Computed values

ordered Ba0.5Sr0.5Rh3Zn2 [P6/mmm] | PET-OMat-S (machine-learned potential) | Debye temperature from elastic constants: 299.1 K
Sr4O3F2 [C2/m] | r2SCAN | shortest nearest-neighbor distance: 2.455 Å
Ni3CoFe2 [P-3m1], (10-10) surface, 4.3 Å film | r2SCAN+SOC | vacuum work function: 4.6 eV
HgP2 [Pna21], (100) surface, 4.9 Å film | HSE06 | E_vac − E_CBM: 3.3 eV
M-YTaO4 [C2/c], Mo substituting for Y, 1 in 8 | PBEsol | total magnetization of the cell: 3 μB | largest local magnetic moment (spin contribution): 1.760 μB
InZn2Hf3 [P4/mmm], (101) surface, 11.7 Å film | HSEsol | calculated band gap Eg: 0.0 eV
Ta2Nb2Mn [I4/mmm], W substituting for Ta, 1 in 10 | mBEEF | mean density of states in a window of roughly ±0.4 eV centred on EF: 0.793 states/eV per atom
chalcopyrite CdGeAs2, Pd atom occupying a Ge lattice site (PdGe), 1 in 8 | SG4 | calculated energy gap between occupied and unoccupied states: 0.000 eV